{"compound": "Zr2RuC", "space_group": "P63/mmc", "method": "PET-OMat-S (machine-learned potential)", "heat of formation [eV/atom]": -0.49}